Computed values

Compound; Space group; Method; Formation energy [eV atom⁻¹]
tetragonal Cd1 Si1 Te4 Tl2; I-42m, No. 121; r²SCAN+rVV10; -0.35
rhombohedral Cs2 O3 Sn2; R-3m, No. 166; DFT (r2SCAN); -1.56
monoclinic Cs1 In1 Sb4; C2/c, No. 15; r²SCAN+rVV10; -0.29
monoclinic Ca2 Hf5 O12; C2, No. 5; hybrid DFT (HSE06); -3.44
rhombohedral strontium cyanate; R3c, No. 161; r²SCANh; -1.37
monoclinic Cu2 Se1 Te2 Zr1; C2/m, No. 12; DFT (r2SCAN); -0.72
tetragonal Os2 Si2 Tm1; I4/mmm, No. 139; DFT (r2SCAN); -0.78
rhombohedral bismuth scandium oxide; R-3, No. 148; vdW-DF-cx; -2.43
rhombohedral Be1 N2 Th1; R-3m, No. 166; r²SCAN+rVV10; -1.50
orthorhombic Hf2 N8 Nb1 Zr5; Immm, No. 71; DFT (r2SCAN); -1.84
rhombohedral Al1 Ca1 H24 Ir2 Re1 Y4; R3m, No. 160; DFT (r2SCAN); -0.53
MgBe2Ti4N6; P3m1; DFT (r2SCAN); -1.55